Computed values

crystal & symmetry & theory & result \\
\hline
Ti$_4$TaRh$_3$ & P4/mmm, No. 123 & SG4 & density of states N(E) averaged over approximately E$_F$ ± 0.2 eV 1.028 states/eV per atom \\
ZnPbO3 & R-3 & DFT (PBEsol) & cell volume per atom 12.3 Å^3/atom \\